* Nd4O4Se3 (#38): r2SCAN (remark: 4f moments left out) magnetic moment 0.00 μB per atom
* Nd2Rh4In3 (#64): r2SCAN E_form -0.69 eV/atom
* Zr3As2 (Pnma): r2SCAN ρ_calc 6.96 g/cm3, energy above the convex hull of competing phases -20 meV atom⁻¹, crystal binding energy relative to isolated atoms 5.76 eV/atom, DOS at E_F 0.52 per eV per atom
* Hg2Sb3 (#162): r2SCAN+rVV10 ρ_calc 7.55 g/cm3, energy above the convex hull of competing phases 99 meV atom⁻¹, crystal binding energy relative to isolated atoms 1.88 eV/atom, DOS at E_F 0.05 per eV per atom
* TbGaO3 (Pnma), (100) surface: r2SCAN+rVV10 (remark: 4f levels left out) ionisation energy 6.52 eV
* Mo2O5 (#82): r2SCAN (remark: the magnetic order is undecided) magnetic moment 0.03 μB per atom
* BaCuScTe3 (#63): r2SCAN+rVV10 E_form -1.36 eV/atom
* Sc4AsS2 (Cmcm): r2SCAN+rVV10 ρ_calc 3.98 g/cm3, energy above the convex hull of competing phases 12 meV atom⁻¹, crystal binding energy relative to isolated atoms 5.43 eV/atom, DOS at E_F 0.54 per eV per atom
* Zr4C3 (#12): r2SCAN ρ_calc 6.34 g/cm3, energy above the convex hull of competing phases 12 meV atom⁻¹, crystal binding energy relative to isolated atoms 7.44 eV/atom, DOS at E_F 0.33 per eV per atom
* K2NaFeO3 (#12): r2SCAN computed band-gap energy 2.20 eV
* InB3O6 (C2): HSE06 computed direct band gap 5.59 eV, computed E_g (with SOC) 5.27 eV
* ordered BiTe0.5S2.5 (#63), scheme: MBD-FI, parts: layers: HSE06+TS (on r2SCAN+rVV10's structures, with its gain from restacking) interlayer binding energy at the HSE06+TS level 21.4 meV/Å²
* Bi15Sc16TaS48 (R3): r2SCAN E_form -1.28 eV/atom
* monoclinic Ag2Mo2O7: r2SCAN magnetic moment 0.00 μB per atom
* ordered AlAs0.5P0.5 (#115), Fe_i: r2SCAN, against HSE06's band edges donor energy level below the bottom of the conduction band 0.42 eV, deepest defect level measured from the nearest band edge 0.42 eV
* ordered Mg0.5Cd0.5Te0.75Se0.25 (#115): an optimally tuned hybrid (PBE-based, with a spin-orbit correction) computed smallest vertical gap minus fundamental gap at the optimally tuned hybrid level 0.00 eV
* orthorhombic Ca2Si: HSE06 computed band-gap energy 0.66 eV [expt.: band gap 0.9 eV (298 K)]
* Ni2SnSe3 (P-3m1), (10-12) surface: r2SCAN+rVV10 specific surface energy 0.61 J m⁻²
* PbDyCuSe3 (Pnma): r2SCAN E_form -1.19 eV/atom
* GaSiSe (#166): r2SCAN+rVV10 ρ_calc 4.22 g/cm3, energy above the convex hull of competing phases 4 meV atom⁻¹, crystal binding energy relative to isolated atoms 3.96 eV/atom
* LiBC (#194), (11-20) slab: band alignment in G0W0 (on r2SCAN's bands) (remark: about 0.9 eV more on a face of like energy) G0W0 ionization potential 4.62 eV, EA (G0W0) 2.91 eV
* Ca2HgSe3 (#9): DD-r2SCANH with spin-orbit coupling DD-r2SCANH minimum direct gap minus fundamental gap 0.04 eV
* Ac3AlSe6 (#36): HSE06 computed direct band gap 2.83 eV
* Nb2Cu3Ga (#194), (0001) slab: r2SCAN fluorine adsorption energy calculated with the r²SCAN functional -1.903 eV